beta-Si3N4 in P63/m, Sb on Si's site, charge 0, spin 1/2, about Cs symmetry | PBEsol on HSE06 geometries (remark: this charge is never the stable one) | net spin on all the N atoms: 0.61 electrons | net spin on all the Sb atoms: 0.30 electrons | net spin on all the Si atoms: 0.08 electrons
Si2N2O in Cmc21, vacancy of O next to a vacancy of Si, charge -1, spin 1/2, about C1 symmetry | PBEsol on HSE06 geometries | net spin on all the N atoms: 0.95 electrons | net spin on all the O atoms: 0.01 electrons | net spin on all the Si atoms: 0.04 electrons